AgMnInTe3 (I-42d) was studied in r²SCAN, where its maximum local magnetic moment equals 4.36 μ_B, its magnetic polarization J equals 0.00 T and its lowest energy among non-FM spin configurations, referenced to FM equals -49 meV per magnetic atom.
Sc5Tc (C2/m) was studied in r²SCAN, where its maximum local magnetic moment equals 0.19 μ_B, its magnetic polarization J equals 0.00 T, its magnitude of the spin polarisation of the Fermi-level density of states equals 0.00 % and its lowest energy among non-FM spin configurations, referenced to FM equals -8 meV per magnetic atom.
Mn3FeGe2 (Amm2) was studied in r²SCAN, where its maximum local magnetic moment equals 3.61 μ_B, its magnetic polarization J equals 0.00 T, its magnitude of the spin polarisation of the Fermi-level density of states equals 0.00 % and its lowest energy among non-FM spin configurations, referenced to FM equals -30 meV per magnetic atom.
monoclinic Na₂Ni₃(PO₄)₂(OH)₂ (C2/m) was studied in r2SCAN+U, where its maximum local magnetic moment equals 1.69 μ_B, its magnetic polarization J equals 0.00 T and its lowest energy among non-FM spin configurations, referenced to FM equals -3 meV per magnetic atom.
Within r²SCAN, Ca2CuCoN2 (Pmmm) is found to have a maximum local magnetic moment of 1.38 μ_B, a magnetic polarization J of 0.00 T and a lowest energy among non-FM spin configurations, referenced to FM of -380 meV per magnetic atom.
monoclinic La₃HgO₂ (C2/m) was studied in r²SCAN (remark: the magnetic order is undecided), where its maximum local magnetic moment equals 0.12 μ_B, its magnetic polarization J equals 0.00 T and its magnitude of the spin polarisation of the Fermi-level density of states equals 66 %.
Within r²SCAN, tetragonal CeOs₄B₄ (P4₂/n) is found to have a maximum local magnetic moment of 0.48 μ_B, a magnetic polarization J of 0.00 T and a lowest energy among non-FM spin configurations, referenced to FM of -8 meV per magnetic atom.
Within r²SCAN, orthorhombic ZrMoMn (Imma) is found to have a maximum local magnetic moment of 2.75 μ_B, a magnetic polarization J of 0.00 T, a magnitude of the spin polarisation of the Fermi-level density of states of 0.00 % and a lowest energy among non-FM spin configurations, referenced to FM of -74 meV per magnetic atom.